Computed values

Compound & Space group & Theory & Remark & Wiedemann–Franz electronic thermal conductivity at 300 K [W/m·K] & K/μ & Longitudinal speed of sound [km/s] & Transverse sound velocity [km/s] & Average sound velocity [km/s] & Debye temperature (Θ$_{D}$) [K] & κ$_{ph}$,min [W/m·K] \\
\hline
La$_{2}$Al$_{7}$ & P$\bar{3}$m1 & DFT (r2SCAN) & metallic, and in good metals electrons carry most of the heat & 27 & 1.53 & 5.79 & 3.43 & 3.80 & 408 & 0.92 \\
CoNiSn4 & P4/mmm & DFT (r2SCAN) & metallic, and in good metals electrons carry most of the heat & 77 & 2.15 & 4.43 & 2.37 & 2.65 & 293 & 0.70 \\